With HSE06, we obtain for H-decorated Pt_Si near the interface of SiO2 on Si(001), interface model 3 (3.4 Å into the Si from interface 1) (remark: one site in one model; this method missed its lab check) an isotropic Pt-195 hyperfine coupling of the atom with the most spin (charge state -2) of -17.8 MHz.